{"formula": "FeSi4P4", "sg": "P1", "xc": "r2SCAN", "volume [Å³ per atom]": 15.9}
{"formula": "Be2Ru", "sg": "P63/mmc", "xc": "r2SCAN", "volume [Å³ per atom]": 9.5}